wurtzite GaN, osmium at the gallium position, charge +2, spin 1/2, about Cs symmetry, nucleus: Ga with 4 N at 1.92 to 2.01 Å, 3.19 Å from the atom with the most spin; HSE06; e²qQ/h for ⁶⁹Ga: 22.0 MHz; EFG asymmetry parameter η: 0.40; Voronoi spin population of the atom: -0.001 electrons; p-projected spin magnetization within the atom's PAW sphere: -0.001 electrons